Calculated properties

Crystal; Symmetry; Case; Functional; Remark; Result
AuCoSn4; -; film, in (10-10) orientation,, parent-cubic {211} orientation, thickness of about 8 Å, with replacement of the outermost tin by antimony; HSE12s; -; calculated band gap 0.0 eV
AlGaSe3; #161; -; DFT (PBEsol); doubtful: the gap is so narrow that the bands may be inverted; mean electron mass 0.05 m_e
IrOSc3 (10-10) surface; #167; 7.0-Å-thick slab; DFT (r2SCAN); -; work function 3.1 eV
Mn2Rh3Sb; P-3m1; (10-10) surface, 11.3 Å film; DFT (PBEsol); -; "mean distance to the nearest neighbour 2.535 Å; distance between the film's outermost nuclei 9.867 Å; shortest distance between two atoms 2.403 Å"
As5ScY4; #87; Hf_Sc defect, site fraction 1/4; DFT (r2SCAN); -; substitution energy 0.7 eV
Ba4Bi2KO10Rb; #12; -; hybrid DFT (HSE06); -; "mean distance from K to its 10 nearest neighbours 3.225 Å; mean distance from Rb to its 10 nearest neighbours 3.238 Å"
Bi2LaLi2Na; #12; neutral V_Na defect, 24 atoms/cell; DFT (r2SCAN); -; "mean outward shift of the defect site's first shell of neighbours -0.083 Å; largest shift of a host atom 0.237 Å"
RhIn2S4; Imma; -; r2SCAN+SOC; -; density of states within about 0.4 eV of the Fermi level 0.253 states/eV per atom
AsBa2GePt6; #166; -; DFT (PBEsol); without LO-TO splitting; top optical phonon 291 cm-1
Ti3MoC3; Cmcm; -; DFT (r2SCAN); -; density of states within about 0.4 eV of the Fermi level 0.332 states/eV per atom
BiIn2Ni2 (11-20) surface; #156; 4.4-Å-thick slab; hybrid DFT (HSE06); -; calculated band gap 0.0 eV
Cd4I5Br3; Pm; -; MS-PBEl; doubtful: it includes the strain energy of another functional's geometry; energy of mixing from CdBr2 and CdI2 in the R-3m structure 4.412 meV/atom